Crystal, Space group, Case, Theory, Remark, Result
Ca₂InO(OH)₃, R3m, -, HSEsol, -, volume 12.9 Å³/atom
Po2Te3, R-3m, -, GGA-PBEsol, -, "resistivity at 300 K of a square wire 8 nm wide, with spin-orbit coupling 33.6 μΩ cm"
Cs₂NaErF₆, Fm-3m, -, "r²SCAN, quasi-harmonic to first order", -, mean linear thermal expansion at 300 K by r2SCAN 29.8 10⁻⁶/K; mean Grüneisen parameter at 300 K by r2SCAN 1.59; thermal pressure coefficient at 300 K by r2SCAN 3.30 MPa/K
AgCuZn2Au2Si2Te8, P1, -, r²SCAN's bands fitted to HSE06's (with spin-orbit coupling), -, "band gap of the bands used, in HSE06 with spin-orbit coupling 0.98 eV"
Zn₄In₂As₃I₅, Amm2, -, r²SCAN+rVV10, -, net moment 0.00 μB/atom
LiNiRhSb, P4/nmm, -, r²SCAN, the magnetic order is undecided, net moment 0.04 μB/atom
ScNb₃O₆, P6₃/mcm, -, HSE, -, theoretical least direct gap 1.66 eV; density 5.93 g/cm³
Ti₂Ag₅B₂, P-3m1, spin-orbit: if heavy, r²SCAN, -, "resistivity at 300 K of a square wire 8 nm wide in r2SCAN, with any correction for spin-orbit coupling 12.1 μΩ cm"
ScHfZrN3, I4mm, -, r²SCAN, -, density 8.47 g/cm³; energy above competing phases 19 meV/atom; cohesive energy 7.12 eV/atom; states at Fermi level 0.23 per eV per atom
MgMnTeO₆, P-31c, -, Boltzmann equation in r²SCAN, without scattering by spins, ratio of the best direction's lattice thermal conductivity to the worst's at 300 K by the Boltzmann equation in r2SCAN 2.55; lattice thermal conductivity in its worst direction at 300 K by the Boltzmann equation in r2SCAN 6.36 W/(m K); mean lattice thermal conductivity in r2SCAN at 300 K 13.0 W/(m K)
Na₂SrS₂ (0001), P-3m1, -, r²SCAN, -, surface energy 0.28 J/m2
KSr3Ta4O12, P-6m2, (11-20) surface, r²SCAN, -, work function 2.60 eV
Na3CrF6, P21/c, -, HSE, the magnetic order is undecided, largest atomic moment 2.42 μB; magnetisation 0.28 T; lead of parallel spins over the best other order 0.0 meV per magnetic atom
BaOsIrP₂, I-4m2, -, "r²SCAN, with independent particles", -, film's extinction coefficient k at 248 nm 1.49; film's refractive index n at 248 nm 2.38
Na₃PaO₄, P2/c, -, r²SCAN+rVV10, -, bulk modulus 68 GPa
ZnBeTe₂, P-4m2, -, r²SCAN+rVV10, -, density 5.41 g/cm³; energy above competing phases 18 meV/atom; cohesive energy 3.11 eV/atom